Task: estimate the HSE06 hybrid DFT result for Hf on Y's site next to N on O's site in cubic Y2O3 [Ia-3] (charge -1, spin 1/2, on the Y site with 6 O at a mean 2.28 Å, about C1 symmetry, nucleus: Y with 6 O at 2.24 to 2.36 Å, 3.8 Å from the atom with the most spin) (remark: hardly checked against measurements for such a metal; the orbital term is left out, and may be large; the isotropic part lacks core polarization).
Answer: ⁸⁹Y Fermi contact coupling a_iso -28.2 MHz and ⁸⁹Y uniaxial hyperfine constant (A∥ − a_iso)/2 -3.16 MHz

Task: estimate the r2SCAN on HSE06 geometries result for an Y dopant on a Hf site paired with a N dopant on an O site in hafnon (HfO4Si) (charge 0, spin 1, about Cs symmetry, nucleus: Y with 7 O at 2.19 to 2.38 Å and 1 N at 2.68 Å, part of the defect, 2.68 Å from the atom with the most spin) (remark: the isotropic part lacks core polarization).
Answer: ⁸⁹Y Fermi contact coupling a_iso 1.13 MHz and ⁸⁹Y uniaxial hyperfine constant (A∥ − a_iso)/2 -1.30 MHz

Q: What does DD-PBE0 on HSE06 geometries give for Y on Ge's site next to Y on Ge's site in α-quartz GeO2 [P3121] (charge -1, spin 1/2, about C1 symmetry, nucleus: Y with 6 O at 2.10 to 2.91 Å, part of the defect, 6.58 Å from the atom with the most spin) (remark: this charge is never the stable one; the isotropic part lacks core polarization)?
A: The ⁸⁹Y Fermi contact coupling a_iso is 0.02 MHz and the ⁸⁹Y uniaxial hyperfine constant (A∥ − a_iso)/2 is -0.01 MHz.

Q: What does DD-PBE0 on HSE06 geometries give for an Y dopant on a Zr site in HfO4Zr [Pc] (polar orthorhombic phase, Hf and Zr in alternate (001) planes, charge 0, spin 1/2, about C1 symmetry, nucleus: Y with 7 O at 2.15 to 2.38 Å, part of the defect, 2.38 Å from the atom with the most spin) (remark: a lower, rearranged state exists; the isotropic part lacks core polarization)?
A: The ⁸⁹Y Fermi contact coupling a_iso is 1.09 MHz and the ⁸⁹Y uniaxial hyperfine constant (A∥ − a_iso)/2 is -0.55 MHz.

Q: What does PBEsol on HSE06 geometries give for a vacancy on the Al sublattice paired with an Y dopant on an Al site in AlN (charge -2, spin 1/2, about Cs symmetry, nucleus: Y with 4 N at 2.17 to 2.26 Å, part of the defect, 4.51 Å from the atom with the most spin) (remark: the isotropic part lacks core polarization)?
A: The ⁸⁹Y Fermi contact coupling a_iso is 0.47 MHz and the ⁸⁹Y uniaxial hyperfine constant (A∥ − a_iso)/2 is -0.94 MHz.